| Compound | Symmetry | Case | Functional | Remark | Result |
|---|---|---|---|---|---|
| Mo | Im-3m | randomly placed Si atoms on Mo sites, 6.0 per 100 lattice sites, atoms at rest, averaged over directions | PBEsol + Kubo-Greenwood | not checked against measurements | residual resistivity 41.3 μΩ cm; residual resistivity per defect concentration 6.9 μΩ cm per % of sites |
| CH3CH(CH3)NC(CH3)(O)NC(CH3)CH3 on Co(0001) | - | - | rev-vdW-DF2 | this method missed its lab check | formation energy (against CH4(g), NH3(g), H2O(g) and H2(g)) 6.82 eV |